DFT results

With r²SCAN, we obtain for InCoSb (F-43m) a bulk modulus of 102 GPa.
With PET-OMat-S (machine-learned potential), we obtain for rhombohedral Al2BCCo6 (R-3m) a bulk modulus of 212 GPa.